Formula	Space group	Theory	Volume [Å3/atom]
TaSnPt2Se8	Pm, monoclinic	r2SCAN+D3(BJ)	23.4
CrCoP	Pnma, orthorhombic	PET-OMat-S (machine-learned potential)	11.2